Simulation summary

harmonic transition-state theory on rev-vdW-DF2 predicts that the reaction Ir(C2H4)2(acac)* → Ir(CH3C(O)CC(CH3)O)(C2H4)2* + H* on Ir(211) (acac: acetylacetonate) (remark: this method missed its lab check on barriers; it probably has a faster way to split) has a log10 kf(200 °C) in s⁻¹ of 6.0, a log10 kf(300 °C) in s⁻¹ of 7.5, a log10 kf(400 °C) in s⁻¹ of 8.5, a log₁₀(k_−1/s⁻¹), reverse step, per site with θ = 1 for each reacting adsorbate, T = 300 °C of -8.7 and a log10 of the reactive sticking probability at 300 °C of 0.0.

optB88-vdW//rev-vdW-DF2 predicts that the reaction cyclo[C(CH2)CCHCHCH]* → cyclo[C(CH)CCHCHCH]* + H* on Al/Sc-terminated Al3Sc(111) (remark: not checked against measurements) has a reaction energy for separately adsorbed reactants and products of 0.04 eV.

r²SCAN with HSE06 band edges predicts that Co_{i} in FeSi-type ruthenium monosilicide (at the chemical-potential limit giving the lowest formation energy, Δμ(Co) = 0 eV (elemental reference)) (remark: an unsure finite-size correction; a lower state may be missing; not checked against measurements) has a formation energy in the +1 charge state with the Fermi level at the valence band maximum of 2.80 eV, a formation energy in the 0 charge state with the Fermi level at the valence band maximum of 3.28 eV, a formation energy in the -1 charge state with the Fermi level at the valence band maximum of 3.87 eV and an energy of defect formation with the Fermi level at the gap centre of 3.17 eV.

transition-state theory on optB88-vdW//r²SCAN+rVV10 (no better than guessing on published processes) predicts that the initial uptake of HfI4 with no inhibitor on clean C54 TiSi2(001) versus amorphous SiO2 with 4.1 OH groups per nm² (precursor pressure at the surface 10 Pa) (remark: r2SCAN+rVV10 missed its lab check on sticking probabilities; first steps on ideal surfaces, not a film's selectivity; one patch of a glass that a learned potential made; the reference surface relaxed to a lower form; the slab has a lower form; this approach missed its lab check on selectivity; uptake on TiSi2(001) may be too high) has a base-10 logarithm of the TiSi2(001)-to-SiO2 uptake rate ratio at 150 °C of 0.0, a base-10 logarithm of the TiSi2(001)-to-SiO2 uptake rate ratio at 250 °C of 0.0 and a base-10 logarithm of the TiSi2(001)-to-SiO2 uptake rate ratio at 350 °C of 0.0.

rev-vdW-DF2 gives the reaction Ti(CH3CH(CH3)O)3* → Ti(CH3CH(CH3)O)2* + CH3CH(CH3)O* on Al-terminated γ-TiAl(110) (remark: the program warned about an electronic state) a length of the breaking Ti-O bond in the transition state of 3.06 Å, a modulus of the imaginary harmonic frequency of the transition structure on a rigid slab of 115 cm⁻¹, a net Bader charge of the adsorbate at the transition state of -1.45 e and a zero-point energy contribution to the forward activation barrier of -0.03 eV.

r²SCAN+rVV10 gives the band of the bend of OH bonded to Si (mixed with the Si-O stretch of OH bonded to Si; the higher in wavenumber of 2 such; 2 modes per cell) at the reacting site before the step O-H* + O-MoCl4* → (O)2MoCl3* + HCl (earlier: MoCl5 binds at O-H and loses Cl as HCl) on a-SiO2 terminated by OH at an areal density of 4.1 nm⁻² (A_cell = 1.5 nm²) (remark: such values missed their lab check in r2SCAN+rVV10; one small patch, and a learned potential made the glass) a position of the band's lowest-lying mode in the harmonic approximation of 877 cm⁻¹ and a harmonic vibrational frequency of the band's highest mode of 896 cm⁻¹.

r²SCAN-D4//ωB97X-D3(BJ) gives the gas-phase dissociative electron attachment e⁻ + TiF4(SMe2) → TiF3(SMe2)⁻ (as loosely held pieces) + F (remark: not checked against measurements) a reaction threshold energy from thermochemistry at 0 K of 5.42 eV.

transition-state theory on r²SCAN+rVV10 predicts that the reaction Ta(NMe2)5 → C10H29N5Ta* + H* (by C-H scission; Ta(NMe2)5 = pentakis(dimethylamido)tantalum) at a full inhibitor layer of bis(dimethylamino)dimethylsilane (bound by SiMe2(NMe2)2 → SiC6H17N2* + ½ H2; 1.9 per nm²), less one molecule per cell, on clean Ru(0001) surface (1.57 nm² supercell, gas pressure 10 Pa) (remark: not checked against measurements; with estimated vibrations) has an Arrhenius activation energy at 250 °C, relative to the adsorbed state of 0.28 eV, a log10 of the pre-exponential factor for the reaction from the adsorbed state in s⁻¹ at 250 °C of 9.6, a base-10 logarithm of the unimolecular rate constant from the adsorbed state in s⁻¹ at 250 °C of 6.9, a log10 of the reverse rate constant in s⁻¹ at 250 °C of 6.4 and a log10 of the reactive sticking coefficient at 250 °C of -1.8.

r²SCAN on HSE06 geometries predicts that Pt on Ga's site in InGaZnO4 (space group P2/m) (Ga and Zn ordered in rows, charge 0, spin 1/2, about Cs symmetry, nucleus: Ga with 5 O at 1.91 to 2.02 Å, 3.14 Å from the atom with the most spin) (remark: the isotropic part lacks core polarization; in a test radical the isotropic part was over 25% off the all-electron value) has a Fermi contact term for ⁶⁹Ga of -28.5 MHz and a ⁶⁹Ga anisotropic hyperfine parameter b (A∥ = a + 2b) of 0.41 MHz.

r²SCAN+rVV10 predicts that an inhibitor layer of bis(dimethylamino)dimethylsilane (bound by SiMe2(NMe2)2 → SiC6H17N2* + ½ H2) on clean Cu(111) surface (slab cell with a surface area of 1.48 nm²) (remark: this method missed its lab check on layers' densities and losses; this layer may not form) has a reaction energy per newly adsorbed molecule as the surface density rises from 0 to 0.7 molecules/nm² of -0.42 eV and a reaction energy per newly adsorbed molecule as the surface density rises from 0.7 to 1.3 molecules/nm² of -0.01 eV.

r²SCAN+rVV10 predicts that GaMe3 adsorbed on Ge(100)-(2×1), with one H on each dimer atom (0.78 intact molecules per nm²) (remark: at best metastable, as a reacted form is lower in r2SCAN+rVV10) has a total Bader charge summed over the adsorbate atoms, net of nuclear charge of -0.06 e and a shift in the local vacuum level above the surface upon adsorption of 0.15 eV.

DD-PBE0 gives N-doped amorphous In-Ga-O (one N_O, In:Ga = 2:1) (on a host O site, original nearest neighbours Ga (1.92 Å), Ga (1.93 Å), In (2.12 Å) and In (2.17 Å)) (remark: a learned potential made the glass; not checked against measurements, and a related check on crystals missed; one site in one model) a charge-state transition level (+/-) under the CBM of 1.27 eV and a charge-state transition level (+/-) referenced to the VBM of 2.02 eV.

r²SCAN on r²SCAN+rVV10 geometries gives a surface Si atom (bonded to 3 Si, and to B of the adsorbate; 0.3 Å below the adsorbate-free surface's top heavy atom) beside intact adsorbed BH3 on unpassivated silicon (100) in the p(2×2) tilted-dimer structure (θ = 0.85 nm⁻²) (remark: partly dissociated, with a bond stretched by over 18%) a Si Bader charge (ground state) of 0.50 e and a Q_Bader of Si (final state, incl. core-hole charge) of -1.32 e.

ωB97M-V//PBE0-D3(BJ) gives the gas-phase reaction Al(CH3CH(CH2)CH3)2(CH2CHCH2) → Al(CH3CH(CH2)CH3)2 + CH2CHCH2 (remark: not checked against measurements) a reaction enthalpy at 298 K of 299.5 kJ/mol.

DFT-LDA gives anatase TiO2 co-doped with 1 La and 1 Sb on Ti sites per 8 formula units (energetically preferred among sampled configurations, mechanically free, P1 structure, axes a ≤ b of the anatase parent cell) (remark: not checked against measurements; includes local shifts around the defects) a mean polar off-centring of titanium along the a axis of 0.028 Å, an average b-axis polar displacement of titanium atoms of 0.008 Å and a mean Ti polar displacement ⟨uc⟩ of 0.049 Å.

transition-state theory on r²SCAN+rVV10 predicts that trimethylindium adsorbed on clean Mo(110) surface (1.12 nm² supercell, gas pressure 10 Pa) has a log10(equilibrium coverage) of the molecularly adsorbed species at 250 °C, as a fraction of sites and with reactions neglected of -6.6.